formula; space group; case; theory; remark; surface energy γ [J m-2]
MoB2P4; P63mc; (10-11) surface; r2SCAN meta-GGA; may be polar; 2.15
TiP2(041); No. 36; -; r2SCAN meta-GGA; -; 1.13
HfIrSn(10-11); No. 189; -; r2SCAN meta-GGA; -; 1.47
CaAl2Ge2; P-3m1; (10-11) surface; DFT (PBE); -; 0.54
Tl3AlF6(101); No. 87; different surface termination; r²SCAN+rVV10; perhaps lowered by a distortion; 0.54
Ca3Au4(010); No. 71; -; DFT (PBE); -; 0.53
LiIr3(0001); No. 187; -; DFT (PBE); -; 1.35
PbF2(111); No. 225; -; r2SCAN meta-GGA; -; 0.27